First-principles data

## Ga1 In3 Se4 (Pm, monoclinic), isolated sheet, 1 layer thick
MACE-MPA-0+D3(BJ) (machine-learned potential) results
enthalpy of formation: -0.46 eV per atom

## ZrSnSe2Te2 (P2/m), sheet, 2 layers
PBE+D3(BJ) results
cleavage energy Ecl: 0.39 J/m^2